DFT results

The (001) surface of TaPd2 (I4/mmm) (12.5 Å film) was studied in HSE06, where its computed band gap equals 0.0 eV.
Neutral Pd_{Pt} in orthorhombic Sc5PtPd2 intermetallic (Fmmm) (32-site supercell, all Δμ = 0 relative to the elemental phases) was studied in LDA (remark: doubtful: it includes the strain energy of another functional's geometry), where its defect formation energy equals 0.9 eV.
Within PBEsol, the (001) surface of CrRh2 (I41/amd) (16.9 Å film) is found to have a density of states within about 0.2 eV of the Fermi level of 1.086 states/eV per atom, a spin polarisation near the Fermi level of 40.23 % and a largest spin moment on one atom of 2.689 μB.
monoclinic ZnHg3S2Se2 (C2) was studied in MACE-MPA-0 (machine-learned potential), where its energy of formation equals -0.3 eV per atom.